Calculated properties

1. CoCp(CO)2 adsorbed on Ge(100)-(2×1), with one OH and one H on each dimer, and every OH on the same side of the row, coverage 0.78 per nm², intact: r2SCAN+rVV10 (remark: at best metastable, as a reacted form is lower in r2SCAN+rVV10) net Bader charge on the adsorbate 0.03 e, vacuum level shift on adsorption -0.23 eV